DFT results

the third transition state for Si–N bond breaking in silicon nitride wet etching by aqueous H3PO4 (cluster model Si(NH2)2F-NHSiH3) (no further explicit waters, etchant at 1 mol/L, associative path; at this point: Si-N breaks) was studied in ωB97M-V/SMD//B3LYP-D4, where its central Si atomic charge (IAO) equals 1.96 e and its IAO-derived partial atomic charge on the N being displaced equals -1.03 e.
Within ωB97M-V/SMD//B3LYP-D4, the second intermediate in the aqueous cleavage of the Si-H bond of Si(SiH3)(SnH3)(OH)-H (a cluster model of SiGeSn) by OH⁻ (3 further explicit waters, etchant at 1 mol/L, associative path; at this point: with the bond broken and a new group on the center) is found to have a central Si atomic charge (IAO) of 1.03 e and an IAO-derived partial atomic charge on the H being displaced of -0.50 e.
Within ωB97M-V/SMD//B3LYP-D4, the second intermediate in the aqueous cleavage of the Si-Ge bond of Si(GeH3)(OH)2-GeH3 (a cluster model of SiGe) by HF2⁻ with NH4⁺ (3 further explicit waters, etchant at 1 mol/L, its parts already together, associative path; at this point: with the bond broken and a new group on the center) is found to have a central Si atomic charge (IAO) of 1.61 e, an IAO-derived partial atomic charge on the Ge being displaced of -0.35 e and a WBI(Si–F, new bond) of 0.62.
Within ωB97M-V/SMD//B3LYP-D4, the third intermediate in the aqueous cleavage of the Si-Ge bond of SiHF2-GeH3 (a cluster model of SiGe) by F⁻ (3 further explicit waters, etchant at 1 mol/L, associative path; at this point: with the bond broken and a new group on the center) is found to have a central Si atomic charge (IAO) of 1.80 e, an IAO-derived partial atomic charge on the Ge being displaced of -0.37 e and a WBI(Si–O, new bond) of 0.57.
the third transition state in the aqueous cleavage of the Si-Ge bond of SiH(OH)2-GeH3 (a cluster model of SiGe) by HF2⁻ (3 further explicit waters, etchant at 1 mol/L, associative path; at this point: 3 H transfers) was studied in ωB97M-V/SMD//B3LYP-D4, where its central Si atomic charge (IAO) equals 1.70 e and its IAO-derived partial atomic charge on the Ge being displaced equals -0.09 e.
Within ωB97M-V/SMD//B3LYP-D4, the second intermediate in the aqueous cleavage of the Si-Si bond of Si(OH)2-Si on an edge of a ten-atom cage cut from silicon and capped with H, as on a (100) face (a cluster model of silicon) by HF (3 further explicit waters, etchant at 1 mol/L, associative path; at this point: with the bond broken and a new group on the center) is found to have a central Si atomic charge (IAO) of 1.62 e, an IAO-derived partial atomic charge on the Si being displaced of -0.38 e and a WBI(Si–F, new bond) of 0.61.
the third transition state in the aqueous cleavage of the Si-Si bond of SiH-Si under the dimer of a nine-atom cage cut from Si(100) and capped with H (a cluster model of silicon) by OH⁻ (3 further explicit waters, etchant at 1 mol/L, associative path; at this point: H transfer) was studied in ωB97M-V/SMD//B3LYP-D4, where its central Si atomic charge (IAO) equals 0.71 e and its IAO-derived partial atomic charge on the Si being displaced equals -0.09 e.
the third transition state in the aqueous cleavage of the Si-Si bond of SiH2(OH)-Si(GeH3)3 (a cluster model of SiGe) by OH⁻ (3 further explicit waters, etchant at 1 mol/L, associative path; at this point: H transfer) was studied in ωB97M-V/SMD//B3LYP-D4, where its central Si atomic charge (IAO) equals 1.35 e and its IAO-derived partial atomic charge on the Si being displaced equals -0.17 e.
Within ωB97M-V/SMD//B3LYP-D4, the second intermediate in the aqueous cleavage of the Si-Si bond of Si(OH)2F-SiH3 (a cluster model of silicon) by HF2⁻ (3 further explicit waters, etchant at 1 mol/L, associative path; at this point: with the bond broken and a new group on the center) is found to have a central Si atomic charge (IAO) of 2.05 e and an IAO-derived partial atomic charge on the Si being displaced of -0.23 e.
Within ωB97M-V/SMD//B3LYP-D4, the second transition state in the aqueous cleavage of the Si-Si bond of SiH-Si under the dimer of a nine-atom cage cut from Si(100) and capped with H (a cluster model of silicon) by F⁻ (3 further explicit waters, etchant at 1 mol/L, direct path with no adduct; at this point: H transfer) is found to have a central Si atomic charge (IAO) of 0.74 e and an IAO-derived partial atomic charge on the Si being displaced of 0.01 e.
the TS3 structure on the aqueous-phase pathway for Si–Ge scission of SiH(SiH3)2-GeH3 (a molecular model of SiGe) by the OH⁻ anion (3 further explicit waters, etchant at 1 mol/L, associative path; at this point: H transfer) was studied in ωB97M-V/SMD//B3LYP-D4, where its central Si atomic charge (IAO) equals 0.68 e and its IAO-derived partial atomic charge on the Ge being displaced equals -0.10 e.
Within ωB97M-V/SMD//B3LYP-D4, the third transition state in the aqueous cleavage of the Si-Si bond of Si(OH)3-SiH3 (a cluster model of silicon) by F⁻ with NH4⁺ (3 further explicit waters, etchant at 1 mol/L, its parts already together, associative path; at this point: H transfer) is found to have a central Si atomic charge (IAO) of 1.97 e and an IAO-derived partial atomic charge on the Si being displaced of -0.08 e.